Simulation summary

DFT-LDA predicts that Ni2CuIn3 [#65] (constrained to the Ni2AuIn3 lattice) has a density of states within about 0.2 eV of the Fermi energy of 0.487 states/eV per atom.

AM05 predicts that AuPb4 [#68] (Aea2 (Aba2) before optimization) has a density of states within about 0.2 eV of the Fermi energy of 0.500 states/eV per atom and a total energy with respect to the Ccce structure of 0.000 meV atom⁻¹.

WC predicts that TaW3Mo2 [#8] ([010] axis strained uniaxially by -3%) has a density of states within about 0.2 eV of the Fermi energy of 0.419 states/eV per atom.

WC gives MnFe3 [#65] a density of states within about 0.2 eV of the Fermi energy of 0.984 states/eV per atom, a Fermi-surface average of v_F of 2.978 10⁵ m/s, a degree of spin polarisation around E_F of 46.15 % and a largest local spin magnetic moment μ_spin of 2.314 Bohr magnetons.

SCAN gives Fe2CoPd5 [#123] a density of states within about 0.2 eV of the Fermi energy of 0.450 states/eV per atom, a degree of spin polarisation around E_F of -47.62 % and a largest local spin magnetic moment μ_spin of 3.389 Bohr magnetons.

revTPSS gives Pt2Ge [#194] a density of states within about 0.2 eV of the Fermi energy of 0.506 states/eV per atom.

r2SCAN meta-GGA gives La3Pb [#221] a density of states within about 0.2 eV of the Fermi energy of 1.326 states/eV per atom, a G_H of 21.08 GPa, an aggregate Young's modulus Y (VRH) of 54.26 GPa, an elastic stiffness coefficient c11 of 62.84 GPa, an elastic stiffness coefficient c12 of 32.26 GPa and an elastic stiffness coefficient c44 of 26.14 GPa.

DFT (PBE) predicts that Nb2Si [#225] has a density of states within about 0.2 eV of the Fermi energy of 0.764 states/eV per atom, a Fermi-surface average of v_F of 5.080 10⁵ m/s, a G_H of 23.26 GPa and an aggregate Young's modulus Y (VRH) of 66.47 GPa.

DFT (PBE) predicts that Zr2MoRu3Si3 [#38] has a density of states within about 0.2 eV of the Fermi energy of 0.575 states/eV per atom.

DFT (PBEsol) gives ZnSnBi2 [#160] a density of states within about 0.2 eV of the Fermi energy of 0.160 states/eV per atom and a Fermi-surface average of v_F of 6.172 10⁵ m/s.

revTPSS gives TiNbC2 [P4/mmm] a density of states within about 0.2 eV of the Fermi energy of 0.315 states/eV per atom and a Fermi-surface average of v_F of 6.337 10⁵ m/s.

r²SCAN+D3(BJ)+SOC gives YSn3 [#225] (at a pressure of 1 GPa) a density of states within about 0.2 eV of the Fermi energy of 0.661 states/eV per atom and a Fermi-surface average of v_F of 6.212 10⁵ m/s.

DFT-LDA gives alpha-titanium monoxide [#12] (remark: doubtful) a density of states within about 0.2 eV of the Fermi energy of 0.305 states/eV per atom.

DFT (PBE) gives Ti2CSn MAX phase [#194] ((0001) biaxial strain, ε = -0.8%) a density of states within about 0.2 eV of the Fermi energy of 0.460 states/eV per atom.

RPBE gives L1₂-ordered Pt3Ag a density of states within about 0.2 eV of the Fermi energy of 0.883 states/eV per atom.

DFT (PBE) predicts that rock-salt zirconium carbide [#225] has a density of states within about 0.2 eV of the Fermi energy of 0.154 states/eV per atom, a Fermi-surface average of v_F of 5.605 10⁵ m/s, a G_H of 163.5 GPa, an aggregate Young's modulus Y (VRH) of 394.1 GPa, an elastic stiffness coefficient c11 of 462.3 GPa and an elastic stiffness coefficient c12 of 103.3 GPa. Measurements on ZrC (Fm-3m) find a shear modulus of 172 GPa (single crystal, 298 K, carbon-deficient, C/Zr 0.89-0.94), a Young's modulus of 407 GPa (single crystal), a C11 of 472 GPa (single crystal, 298 K, carbon-deficient, ZrC0.89 to ZrC0.94) and a C12 of 98.7 GPa (cubic, single crystal, 298 K).

DFT (PBE) predicts that IrPdNi2Si4 [Pm] has a density of states within about 0.2 eV of the Fermi energy of 0.278 states/eV per atom.

MS2 predicts that PtPd3Ni2Si3 [#38] ([100] axis strained uniaxially by +1%) has a density of states within about 0.2 eV of the Fermi energy of 0.211 states/eV per atom.

DFT-LDA predicts that WTaSeTe3 [#156] has a density of states within about 0.2 eV of the Fermi energy of 0.671 states/eV per atom.

DFT (PBE) gives LuGaSn [Imma] (at 4.5 GPa) a density of states within about 0.2 eV of the Fermi energy of 0.437 states/eV per atom.

AM05 gives HfV2C2Si [P3m1] (-3.6% biaxial strain in the (0001) plane) a density of states within about 0.2 eV of the Fermi energy of 0.749 states/eV per atom.

DFT (PBEsol) gives LaIr3Ge2 [#191] (+3% strain along [1-100], no Poisson relaxation) a density of states within about 0.2 eV of the Fermi energy of 0.328 states/eV per atom, an E_strained − E_unstrained of 15.11 meV atom⁻¹ and an applied uniaxial stress (σ > 0 for tension) of 8.896 GPa.

DFT (PBE) predicts that a sheet of HfZrSe2Te2 (+2% uniaxial strain along a shortest lattice vector, other dimensions held) has a density of states within about 0.2 eV of the Fermi energy of 0.139 states/eV per atom, an E_strained − E_unstrained of 2.270 meV atom⁻¹ and a uniaxial stress as force per unit width (positive for tension) of 0.818 N/m.

rSCAN gives a 2D form of titanium diselenide a density of states within about 0.2 eV of the Fermi energy of 0.187 states/eV per atom.

DFT-LDA predicts that TaWSe2Te2 [#187] has a density of states within about 0.2 eV of the Fermi energy of 0.533 states/eV per atom.

DFT (PBEsol) gives Ti3Bi [#194] a density of states within about 0.2 eV of the Fermi energy of 1.528 states/eV per atom.

BLYP gives C16 Zr2Ni ((001)-plane biaxial strain: +1.6%, cell clamped out of plane) a density of states within about 0.2 eV of the Fermi energy of 1.233 states/eV per atom, an E_strained − E_unstrained of 8.338 meV atom⁻¹ and a half-trace of the in-plane stress tensor (compression negative) of 4.102 GPa.

DFT (PBE) predicts that NiTi2S4 [C2/m] has a density of states within about 0.2 eV of the Fermi energy of 0.355 states/eV per atom.

WC predicts that VNbSiN [R3m] (at 6 GPa) has a density of states within about 0.2 eV of the Fermi energy of 0.963 states/eV per atom and a Fermi-surface average of v_F of 2.963 10⁵ m/s.

PW91 predicts that ScTaIn2As2 [F222] (+2.25% biaxial strain in the (001) plane, other dimensions held) has a density of states within about 0.2 eV of the Fermi energy of 0.570 states/eV per atom, an E_strained − E_unstrained of 12.08 meV atom⁻¹ and a half-trace of the in-plane stress tensor (compression negative) of 4.025 GPa.

SCAN predicts that ZrMoTe4 [#187] has a density of states within about 0.2 eV of the Fermi energy of 0.230 states/eV per atom.

r2SCAN meta-GGA gives PdRu3Si4 [Amm2] (on the lattice of PdNi3Si4) a density of states within about 0.2 eV of the Fermi energy of 0.613 states/eV per atom.